An In atom (bonded to 6 O; 2.78 Å from the defect) at interstitial H (charge +1; as a hydroxyl; nearest metals Zn at 2.3 Å, Zn at 2.6 Å, Zn at 2.7 Å, In at 2.8 Å and In at 2.8 Å) in amorphous indium gallium zinc oxide with an atomic ratio of In:Ga:Zn = 4:2:3 was studied in LAK on r2SCAN geometries (remark: such values missed their lab check, which had only other elements; a learned potential made the glass), where its quadrupole coupling constant C_Q of ¹¹⁵In equals 157 MHz.
Within HSE06 on r2SCAN geometries, an O atom (bonded to 4 In; 3.79 Å from the defect) at an O vacancy holding two H (charge 0; as two H on metals; the missing O was bonded to 3 In and 1 Zn; nearest metals In at 2.1 Å, In at 2.2 Å, Zn at 2.3 Å, In at 3.1 Å and In at 3.2 Å) in amorphous indium gallium zinc oxide with an atomic ratio of In:Ga:Zn = 10:1:1 (remark: such values missed their lab check; a learned potential made the glass) is found to have a nuclear quadrupole coupling constant C_Q of ¹⁷O of 3.42 MHz.
Within DD-PBE0 on r2SCAN+rVV10 geometries, a perovskite SrTiO₃/CaZrO₃ (111) superlattice (alternating 1 and 1 cation planes, zero stress, space group Pc) (remark: not checked against measurements) is found to have a computed VBM–CBM gap of 4.7 eV.
Within hybrid DFT (HSE06), the Si interstitial in rhombohedral AlF₃ (remark: a lower state may be missing; the host's gap may be too narrow; this method missed its lab check) is found to have a (2+/0) CTL above the VBM of 6.32 eV, a (2+/0) CTL below the CBM of 4.21 eV, a (0/-) CTL above the VBM of 8.68 eV, a (0/-) CTL below the CBM of 1.85 eV, a (-/2-) CTL above the VBM of 9.48 eV and a (-/2-) CTL below the CBM of 1.05 eV.
A surface O atom (bonded to H and Si, and to Hf of the adsorbate; level with the adsorbate-free surface's top heavy atom) beside the adsorbed product of the step O-Hf(NEt2)3* + H2O → O-Hf(NEt2)2(OH)* + HNEt2 (earlier: Hf(NEt2)4 binds at O-H and loses NEt2 as HNEt2) on hydroxylated α-cristobalite SiO₂(101) (single silanols, 4.9 OH/nm²) (at a coverage of 0.61/nm²) was studied in r2SCAN+rVV10 (remark: the product may have lower forms), where its d_O-H equals 0.97 Å, its d_O-Si equals 1.65 Å and its O(surface)-Hf(adsorbate) bond distance equals 2.54 Å.
an O vacancy defect near the interface of an amorphous Al₂O₃ film with a β-Ga₂O₃(2̄01) substrate (2.6 Å into the amorphous Al2O3 from interface 2, at a site bonded to 3 Al, Fermi level at the VBM of β-Ga2O3, against O2 molecules) was studied in HISS (remark: one site in one model; not checked against measurements), where its defect formation energy E_f for q = +1 equals 2.70 eV and its defect formation energy E_f for q = 0 equals 6.90 eV.
the gas-phase oxygen atom transfer (OAT) reaction of RhCl(PF₃) with N₂O forming RhOCl(PF₃) and N₂ was studied in ωB97M-V//ωB97X-D3(BJ) (remark: this method missed its lab check on activation energies), where its transition-state enthalpy relative to the separated reactants at 298 K for the triplet pathway equals 75.9 kJ mol⁻¹.
monoclinic P21/c ZrO₂ with 6.25% cation-site Ag doping and 4.69% of O sites vacant for charge compensation (relaxed lattice parameters and positions (zero stress), one Zr₃₀Ag₂O₆₁ SQS, no configurational averaging) was studied in DFT (r2SCAN), where its mean strain-clamped static permittivity, electronic plus ionic equals 19.5, its smallest principal static relative permittivity, strain-clamped equals 16.7, its ε_2^S (static, ε_1^S ≤ ε_2^S ≤ ε_3^S, principal values) equals 20.5 and its largest principal low-frequency dielectric constant, clamped (fixed strain) equals 21.3.
Within a collision-limit estimate on CCSD(T)//PBE0-D3(BJ), the gas-phase reaction CuCl(NMe3) → CuCl + NMe3 (remark: not checked against measurements) is found to have a log10(k∞,max/s⁻¹) at 200 °C of -5.6, a log10(k∞,max/s⁻¹) at 300 °C of -1.5 and a log10(k∞,max/s⁻¹) at 400 °C of 1.4.
A Zn atom (neighbours O at 2.04, 2.07, 2.23, 2.29 and 2.39 Å; H at 1.71 Å; nearest metal Zn at 2.74 Å; 1.71 Å from the defect) at an O vacancy holding two H (charge 0; as two H on metals; the missing O was bonded to 2 In and 2 Zn; nearest metals Zn at 1.9 Å, In at 2.1 Å, In at 2.2 Å, Zn at 3.0 Å and Zn at 3.3 Å) in a-InZnO (In:Zn = 1:2) was studied in LAK on r2SCAN geometries (remark: such values missed their lab check; a learned potential made the glass), where its ⁶⁷Zn quadrupole coupling constant (C_Q) equals -16.7 MHz and its η (EFG) equals 0.81.
Within PBEsol on HSE06 geometries, the Si vacancy adjacent to Si-site Ti in 4H-SiC (P6₃mc, No. 186) (4H polytype, charge -3, spin 1/2, on the hexagonal site of Si and the quasi-cubic site of Si, about C1 symmetry, nucleus: Si with 4 C at 1.83 to 1.91 Å, 1.83 Å from the atom with the most spin, the higher in isotropic coupling's size of 2 such) is found to have a site spin magnetisation (Voronoi-cell integration) of 0.012 electrons.
HF₂⁻ attack on a Si(OH)₃-SnH₃ cluster representing SiGeSn with Si–Sn bond rupture in aqueous medium (3 additional explicit H₂O, etchant at 1 mol L⁻¹, associative reaction path) was studied in PBE0-D3(BJ)/SMD//B3LYP-D4 (remark: this method missed its lab check), where its largest free energy barrier at 25 °C measured from the reactants or any preceding minimum equals 46.1 kJ mol⁻¹ and its lg(k/s⁻¹) per bond from Eyring theory at 25 °C and c(etchant) = 1 mol/L equals 4.7.
A Si atom (bonded to 2 H, and to O of the surface) of intact adsorbed SiH2 on hydroxylated α-Al₂O₃(0001) termination with 15.3 μ-OH/nm² (at a coverage of 0.73/nm²) was studied in HSE06 ΔSCF on r2SCAN+rVV10 geometries (remark: not checked against measurements), where its E_B(Si 2p3/2) − E_B(Si 2p3/2 of Si bonded to 2 H in gas-phase SiH₂) equals -4.13 eV.
the gas-phase dissociation ScCp2 → ScCp + Cp was studied in PBE0-D3(BJ)//ωB97X-D3(BJ) (remark: not checked against measurements), where its bond dissociation energy at 0 K equals 4.41 eV.
Within scalar-relativistic r2SCAN, an isolated pair of neutral Ca and Ga atoms (lowest electronic state found, spin-unrestricted) is found to have a ⟨S²⟩ at 1.1 Å of 0.76, a ⟨S²⟩ at 1.2 Å of 0.76, a ⟨S²⟩ at 1.3 Å of 0.76, a ⟨S²⟩ at 1.4 Å of 0.76, a ⟨S²⟩ at 1.5 Å of 0.76 and a ⟨S²⟩ at 1.6 Å of 0.76.
Mo₅SiB₂ (I4/mcm, No. 140) (r2SCAN lattice parameters and atomic positions) was studied in LAK, where its mean Fermi velocity v_F equals 4.77 ×10⁵ m/s.